Calculated properties

1. AgMgZn [Cmcm]: PET-OMAD-S (machine-learned potential) (remark: doubtful: the cell and its end members may not have kept one structure) energy of mixing from AgZn2 and AgMg2 in the P63/mmc structure -60.96 meV/atom